DFT results

Formula & Space group & Case & Theory & Result \\
\hline
Ga2AsCl & Pmn21 & (001) in-plane biaxial strain of +2% & GW (G₀W₀@PBE) & calculated smallest direct gap 1.376 eV \\
titanium vanadium silicide Ti3VSi4 & Pmmm & - & MACE-MPA-0 (machine-learned potential) & bulk modulus 138 GPa \\